First-principles data

AlB4N4P in Cm by r2SCAN meta-GGA => energy of mixing from B5N4P and Al5N4P in the Imm2 structure 53.12 meV/atom